First-principles data

- sodium yttrium sulfide in R3̄m, No. 166: r²SCAN density 3.23 g/cm³, energy above competing phases -163 meV/atom, cohesive energy 4.92 eV/atom
- zinc-blende GeSi in F-43m: r²SCAN+rVV10 density 3.95 g/cm³, energy above competing phases 13 meV/atom, cohesive energy 4.43 eV/atom
- BiZrHf in P4/nmm, No. 129: r²SCAN+rVV10 density 10.87 g/cm³, energy above competing phases 137 meV/atom, cohesive energy 5.29 eV/atom, states at Fermi level 0.92 per eV per atom
- Re₃Ag₂Se₆ in C2/c, No. 15: r²SCAN density 7.66 g/cm³, energy above competing phases 17 meV/atom, cohesive energy 4.32 eV/atom
- NiBaO₂ in Cmcm, No. 63: r²SCAN density 6.04 g/cm³, energy above competing phases -80 meV/atom, cohesive energy 5.16 eV/atom
- Al₆Sc in Cmmm, No. 65: r²SCAN density 2.94 g/cm³, energy above competing phases 29 meV/atom, cohesive energy 3.90 eV/atom, states at Fermi level 0.35 per eV per atom
- AlHf₃ in Pm3̄m, No. 221: GGA-PBE density 11.44 g/cm³, cohesive energy 5.90 eV/atom, states at Fermi level 0.82 per eV per atom
- TlYO₈N₂ in P2/c, No. 13: r²SCAN+rVV10 density 5.38 g/cm³, energy above competing phases 49 meV/atom, cohesive energy 4.44 eV/atom
- Hf3Rh4Hg2 in I4/mmm: r²SCAN+rVV10 density 14.13 g/cm³, energy above competing phases 49 meV/atom, cohesive energy 5.67 eV/atom, states at Fermi level 0.49 per eV per atom
- PuSrN₂ in R3̄m, No. 166: r²SCAN density 9.04 g/cm³, energy above competing phases -132 meV/atom, cohesive energy 4.98 eV/atom
- PbCuLa in P6₃mc, No. 186: r²SCAN density 8.93 g/cm³, energy above competing phases 24 meV/atom, cohesive energy 4.08 eV/atom, states at Fermi level 0.10 per eV per atom
- FrSbO₃ in R3̄, No. 148: rev-vdW-DF2 density 5.89 g/cm³, energy above competing phases -12 meV/atom